Calculated properties

hybrid DFT (HSE06) run on Ge4As2Te7 (space group R-3m, #166) finished: calculated direct gap E_g^dir = 0.43 eV, calculated band-gap energy (incl. SOC) = 0.18 eV
hybrid DFT (HSE06) run on TaMgTl3K8O3F12 (space group I4mm, #107) finished: calculated direct gap E_g^dir = 4.56 eV
hybrid DFT (HSE06) run on WBa2O2N2 (space group P21/c, #14) finished: calculated direct gap E_g^dir = 4.05 eV
HSE06+D3 run on Al2Zn2LiCsTe6 (space group C2221, #20) finished: calculated direct gap E_g^dir = 1.77 eV, calculated band-gap energy (incl. SOC) = 1.50 eV, ρ_calc = 5.05 g/cm^3, formation energy with respect to competing phases = 47 meV per atom
hybrid DFT (HSE06) run on strontium tantalum oxide (SrTa4O11) (space group P6322, #182) finished: calculated direct gap E_g^dir = 5.23 eV, ρ_calc = 7.85 g/cm^3, formation energy with respect to competing phases = -17 meV per atom
HSE06+D3 run on Bi3AsTe6 (space group R3m, #160) finished: calculated direct gap E_g^dir = 0.45 eV, calculated band-gap energy (incl. SOC) = 0.00 eV, ρ_calc = 7.95 g/cm^3, formation energy with respect to competing phases = 19 meV per atom
hybrid DFT (HSE06) run on La2SiO4Te (space group Pbcm, #57) finished: calculated direct gap E_g^dir = 3.13 eV, calculated band-gap energy (incl. SOC) = 3.05 eV
hybrid DFT (HSE06) run on LiTlBa2Mg4Cr2O24P4 (space group R3, #146) finished: calculated direct gap E_g^dir = 4.13 eV, calculated band-gap energy (incl. SOC) = 4.06 eV
hybrid DFT (HSE06) run on thallium indium oxide (Tl3InO6) (space group R-3, #148) finished: calculated direct gap E_g^dir = 0.89 eV, calculated band-gap energy (incl. SOC) = 0.85 eV, ρ_calc = 9.60 g/cm^3, formation energy with respect to competing phases = 20 meV per atom
r²SCAN+D4 run on PtGeSe4 (space group P2/m, #10) finished: calculated direct gap E_g^dir = 0.76 eV
hybrid DFT (HSE06) run on SiB4O8 (space group I-4, #82) finished: calculated direct gap E_g^dir = 7.67 eV, ρ_calc = 1.38 g/cm^3, formation energy with respect to competing phases = 21 meV per atom
HSE06+D3 run on lithium lanthanum iron oxide (LiLa2FeO6) (space group R-3, #148) finished: calculated direct gap E_g^dir = 2.83 eV, ρ_calc = 6.73 g/cm^3, formation energy with respect to competing phases = -23 meV per atom
hybrid DFT (HSE06) run on BaY2O4 (space group P2/m) finished: calculated direct gap E_g^dir = 4.08 eV
hybrid DFT (HSE06) run on gallium sulfide (Ga2S3) (space group R3m, #160) finished: calculated direct gap E_g^dir = 2.88 eV; vs expt.: Ga2S3 (Cc): band gap 2.8 eV
hybrid DFT (HSE06) run on indium aluminum fluoride (InAlF6) (space group R-3, #148) finished: calculated direct gap E_g^dir = 7.86 eV, calculated band-gap energy (incl. SOC) = 7.75 eV
hybrid DFT (HSE06) run on Rb2BeSiS4 (space group C2/c) finished: calculated direct gap E_g^dir = 3.62 eV